{"compound": "Y2Ge", "space_group": "Pnma", "method": "DFT (r2SCAN)", "formation energy [eV/atom]": -0.76}